Calculated properties

Σ67 (337)[1-10] symmetric tilt grain boundary in rock-salt TiN | RPBE (remark: not checked against measurements) | W_sep (work of separation): 2.16 J m⁻²
amorphous mixed oxide of indium, gallium and zinc in the atomic proportions 5:1:6, Zn atom (bonded to 5 O; to 4 O without the defect; 2.54 Å from the defect) at interstitial H (charge -1; as a hydroxyl; nearest metals Zn at 2.4 Å, Zn at 2.5 Å, Zn at 2.5 Å, Ga at 2.7 Å and In at 2.8 Å) | LAK on r²SCAN geometries (remark: such values missed their lab check; a learned potential made the glass; it may ionize in a larger cell; metals trap two of the electrons, and in HSE06 such forms are almost never as stable as charge +1; includes a lasting rearrangement of the glass; the sign means little, as η is near 1) | QCC C_Q for Zn-67: -19.4 MHz